a 3-atom W cluster on θ-TaN(0001), with a full layer of NH in the places of the next N, lowest heaped or upright form; GGA-PBEsol (remark: an idealized termination); minimum intra-cluster W-W bond length: 2.38 Å; distance to the nearest surface N atom: 1.99 Å; Σq_Bader over the cluster atoms: 1.64 e; Hirshfeld-partitioned net spin moment on the supported cluster: 0.9 μ_B; binding energy of the cluster to the surface, relative to the free cluster in the same frozen geometry (positive if bound): 7.54 eV
a 3-atom W cluster on a free monolayer of MoS2, with one top S in 16 missing, lowest flat-lying form; r²SCAN+rVV10 (remark: the flat form isn't level); minimum intra-cluster W-W bond length: 2.36 Å; distance to the nearest surface S atom: 2.34 Å; Σq_Bader over the cluster atoms: 1.26 e; Hirshfeld-partitioned net spin moment on the supported cluster: 1.4 μ_B; binding energy of the cluster to the surface, relative to the free cluster in the same frozen geometry (positive if bound): 7.46 eV
W_3 cluster on fluorinated α-Al2O3(0001) (15.3 bridging F/nm²), most favorable stacked or standing-up configuration; r²SCAN+rVV10; minimum intra-cluster W-W bond length: 2.24 Å; distance to the nearest surface F atom: 2.56 Å; Σq_Bader over the cluster atoms: 0.09 e; Hirshfeld-partitioned net spin moment on the supported cluster: 0.1 μ_B; binding energy of the cluster to the surface, relative to the free cluster in the same frozen geometry (positive if bound): 0.43 eV
W3 cluster on Al(111), most stable horizontal arrangement; r²SCAN+rVV10; minimum intra-cluster W-W bond length: 2.42 Å; distance to the nearest surface Al atom: 2.59 Å; Σq_Bader over the cluster atoms: -3.93 e; Hirshfeld-partitioned net spin moment on the supported cluster: 0.4 μ_B; binding energy of the cluster to the surface, relative to the free cluster in the same frozen geometry (positive if bound): 9.02 eV